Simulation summary

crystal & symmetry & functional & remark & total magnetic moment per atom [μB/atom] \\
\hline
VCoGa$_8$ & Fd$\bar{3}$m, cubic & r2SCAN meta-GGA & - & 0.17 \\
Rb3SbAs6 & R3m & r2SCAN meta-GGA & - & 0.00 \\
ThMnCoGe2 & I4/mmm & r2SCAN meta-GGA & the magnetic order is undecided & 0.76 \\
GdZr$_4$C$_4$N & P4/nmm, tetragonal & r2SCAN meta-GGA & the magnetic order is undecided & 0.70 \\
Ta4TeBr & P4mm & r2SCAN+rVV10 & - & 0.00 \\
Co$_2$BeSi$_2$ & P$\bar{3}$m1, trigonal & r2SCAN meta-GGA & - & 0.00 \\
Y$_3$Au$_2$ & R$\bar{3}$, rhombohedral & r2SCAN meta-GGA & - & 0.00 \\
nickel trifluoride & R$\bar{3}$, rhombohedral & r2SCAN meta-GGA & - & 0.25 \\
LuYF$_6$ & P2$_1$/m, monoclinic & r2SCAN meta-GGA & - & 0.00 \\
VCrB & Cmcm & DFT (PBE) & - & 0.00 \\
ThNi$_2$ & Cmmm, orthorhombic & DFT (PBE) & - & 0.00 \\
Cs$_3$CoI$_5$ & P6$_3$, hexagonal & DFT (PBE) & - & 0.00 \\
low-temperature monoclinic barium bismuthate & P2$_1$/c, monoclinic & r2SCAN meta-GGA & - & 0.00 \\
SrSn2P2 & R-3m & DFT (PBE) & - & 0.00 \\
Ba$_2$SrInO & P4/mmm, tetragonal & r2SCAN+rVV10 & - & 0.00 \\
LaCr$_3$O$_6$ & C2/m, monoclinic & r2SCAN+U & - & 0.00 \\
spinel Lu$_2$MnS$_4$ & - & DFT (PBE) & - & 0.00 \\
Mn$_8$Al$_9$Si$_7$ & P4mm, tetragonal & r2SCAN meta-GGA & the magnetic order is undecided & 0.04 \\
NaMnI4 & Cc & r2SCAN meta-GGA & - & 0.67 \\
AgAuBr$_4$ & P$\bar{1}$, triclinic & HSEsol & - & 0.00 \\
K$_2$NiO$_2$ & Immm, orthorhombic & r2SCAN+rVV10 & - & 0.00 \\
LiNiF$_4$ & I4$_1$md, tetragonal & r2SCAN+U & - & 0.17 \\
TiNbC$_2$ & I4$_1$/amd, tetragonal & r2SCAN meta-GGA & - & 0.00 \\
Ba$_3$Mn$_2$O$_5$(OH)$_2$ & C2, monoclinic & r2SCAN+rVV10 & - & 0.00 \\
MnCrSbO$_6$ & P312, trigonal & DFT (PBE) & - & 0.00 \\
AcSn$_2$Br$_7$ & Cc, monoclinic & r2SCAN+rVV10 & - & 0.00 \\
K$_2$TaWO$_6$ & Fm$\bar{3}$m, cubic & DFT (PBE) & - & 0.00 \\
Eu$_2$RhPd & Fm$\bar{3}$m, cubic & r2SCAN meta-GGA & - & 0.00 \\
TlAlSe2 & I4/mcm & HSEsol & - & 0.00 \\
Y2Te3 & Fddd & HSEsol & - & 0.00 \\
Ta$_3$WO$_6$ & P$\bar{1}$, triclinic & r2SCAN meta-GGA & - & 0.00 \\
Rb$_3$W$_2$Br$_9$ & R3m, rhombohedral & r2SCAN+rVV10 & - & 0.00 \\